## thallium barium niobium oxide (Tl<sub>2</sub>BaNb<sub>2</sub>O<sub>7</sub>) [C2/m, No. 12]
r²SCAN+rVV10 results
electric field gradient V<sub>zz</sub> at Tl: -10.3 ×10²¹ V/m²
EFG asymmetry (Tl): 0.32
electric field gradient V<sub>zz</sub> at Ba: 2.67 ×10²¹ V/m²
EFG asymmetry (Ba): 0.09
absolute value of eQV_zz/h at the barium nucleus: 15.2 MHz
frequency of the uppermost Ba NQR line: 7.63 MHz

## LaNiIrSnP [P4/nmm], 119Sn Mössbauer spectrum
r2SCAN results
chemical isomer shift of tin relative to SnO<sub>2</sub> or CaSnO<sub>3</sub>: 1.59 mm/s
quadrupole splitting ΔE<sub>Q</sub> of Sn: 0.18 mm/s
electric field gradient V<sub>zz</sub> at Sn: -2.13 ×10²¹ V/m²
EFG asymmetry (Sn): 0.00

## sodium tantalum sulfide (NaTaS<sub>2</sub>) [P6<sub>3</sub>/mmc, No. 194]
r²SCAN shifted to the HSE06 gap results
refractive index perpendicular to the c axis at 589 nm: 4.84
index of refraction along c at a wavelength of 589 nm: 2.92

## Ca-La-Cu compound CaLa<sub>2</sub>Cu [Cmcm, No. 63]
r2SCAN results
atomic volume: 31.3 Å³/atom

## lithium magnesium hafnium sulfide (Li<sub>2</sub>MgHfS<sub>4</sub>) [I-4m2, No. 119]
r2SCAN results
atomic volume: 17.6 Å³/atom

## UHICl [R3m, No. 160]
r²SCAN+rVV10 results
atomic volume: 24.8 Å³/atom

## Zr-Hg-In compound Zr<sub>5</sub>HgIn<sub>4</sub> [P4/mmm, No. 123]
r2SCAN results
mean interband ε″ (800–2500 nm): 26

## Pt-Cu-Au compound PtCuAu<sub>2</sub> [P4/mmm, No. 123]
r2SCAN results
elastic stiffness constant C<sub>11</sub>: 203 GPa
elastic stiffness constant C<sub>12</sub>: 171 GPa
elastic stiffness constant C<sub>13</sub>: 169 GPa
elastic stiffness constant C<sub>33</sub>: 209 GPa
elastic stiffness constant C<sub>44</sub>: 61.7 GPa
elastic stiffness constant C<sub>66</sub>: 48.0 GPa